{"formula": "CuAl", "sg": "C2/m", "case": "interstitial F, having pushed one Cu off its site, cell with β = 125°", "xc": "DFT (r2SCAN)", "distance from the F defect atom to the nearest Cu site of the perfect lattice [Å]": 1.57}